Calculated properties

Within rVV10, Co2NiSn3 (C2/m, monoclinic) (fixed Co2NiAl3 cell) is found to have a density of states within about 0.2 eV of the Fermi energy of 0.524 states/eV per atom.

Within MACE-MPA-0 (machine-learned potential), La5YAu4Ag2 (I4mm, tetragonal) is found to have a bulk modulus B of 59 GPa.

CsZnSbBr5Cl (P1, triclinic) was studied in LDA (remark: doubtful: it includes the strain energy of another functional's geometry), where its enthalpy of mixing ΔH_mix from the P312 end members CsZnSbCl6 and CsZnSbBr6 equals -1.086 meV/atom.

TiMo2 (Cmcm, orthorhombic) was studied in PBEsol, where its volume per atom equals 15 Å^3/atom.

YIn2AlN4 (Pmm2, orthorhombic) was studied in r2SCAN, where its average electron effective mass equals 0.20 mₑ.

Sr2CrNbO6 (C2/m, monoclinic) (pressure: 6 GPa) was studied in HSE12 (remark: not the ground state), where its volume per atom equals 12 Å^3/atom.

Rh3NiGa2 (P-3m1, trigonal) ([0001]–[11-20] shear strain: +0.75%) was studied in rMS-RPBEl, where its density of states within about 0.2 eV of the Fermi energy equals 0.501 states/eV per atom, its spin polarisation of the electronic states near the Fermi level equals -46.64 % and its highest spin magnetic moment among all atomic sites equals 1.016 μB.

Within r2SCAN, RbZn2BO3Cl2 (R32, rhombohedral) (pressure: 6 GPa) (remark: without LO-TO splitting) is found to have a highest phonon wavenumber at q = 0 (without LO–TO splitting) of 1293 cm^-1.

Within PET-OMat-S (machine-learned potential), Zn2Pd3PtSi4 (C2, monoclinic) is found to have a polycrystalline transverse sound velocity of 2.380 km s⁻¹ and an elastic-constant Debye temperature T_D of 313.4 K.

Sn2AlNbO6 (Pmm2) was studied in PBEsol (remark: doubtful: it relaxed to a cell whose proportions differ from the given one's by over 8%), where its volume per atom equals 12 Å^3/atom.

Within r2SCAN, Y2HfTi3Ir4 (C222) (-0.8% uniaxial strain along [100]) is found to have a lowest optical phonon frequency at Γ (imaginary shown as negative) of 70.64 cm^-1.

Na2Li2HfO4 (C2/m) was studied in r2SCAN, where its static ε_r equals 10.